Simulation summary

formula & space group & system & theory & remark & result \\
\hline
tetragonal HgTlCl & No. 129 & (100)-oriented surface, 4.4 Å thick layer & HSE12 & - & VBM depth below vacuum 6.16 eV \\
rhombohedral Ca$_2$LaNbO$_6$ & No. 146 & P substituting for O (P$_{O}$) (next to 2 Ca, 1 La and 1 Nb), on 1 of 18 sublattice sites & optB88-vdW & - & net spin magnetization integrated over the cell 1 μ_B; highest spin moment of any atom 0.616 μ_B \\
KNbO3 & Amm2 & Cs substituting for K, 25% Cs & AM05 & - & calculated largest gap near E$_F$ 2.496 eV; calculated energy of the lowest unoccupied state relative to the highest occupied state 2.496 eV \\
IrSiTe & P21/c & (001) surface, 14.5 Å film & HLE17 & - & calculated bandgap energy 0.00 eV \\
trigonal ZrCrGe & No. 157 & - & HSE & - & average DOS within approximately ±0.4 eV of the Fermi level 0.450 states/eV per atom; degree of spin polarisation around E$_F$ -30.40 %; highest spin moment of any atom 3.103 μ_B \\
MoCu3Se4 & P-43m & P substituting for Se, 1 in 16 & HSE & - & substitution energy E$_{sub}$ -0.22 eV \\
Ti6Ni3AgAl2 & I4mm & - & r²SCAN & - & density 5.827 g/cm³; average distance from each atom to its closest neighbor 2.637 Å; lattice parameter along the a axis 4.017 Å; lattice constant c 22.08 Å; avg. distance from Ni to its 13 NNs 2.766 Å; avg. distance from Ag to its 13 NNs 2.840 Å \\
trigonal FrAu$_3$Se$_2$ & No. 164 & Ag substituting for Au (Ag$_{Au}$), on 1 of 18 sublattice sites & HSE & doubtful: it relaxed to a cell whose proportions differ from the given one's by over 8% & calculated largest gap near E$_F$ 2.893 eV; calculated energy of the lowest unoccupied state relative to the highest occupied state 2.893 eV \\